an O vacancy with added N near the interface of amorphous HfO2 on amorphous In2O3, 2.4 Å into the amorphous In2O3 from interface 1 by TASK (remark: one site in one model; the glass itself may hold the carrier; includes a wider rearrangement of the stack; the same calculation in HSE06 missed its lab check) => +5/+4 CTL referenced to the VBM of amorphous In₂O₃ 1.08 eV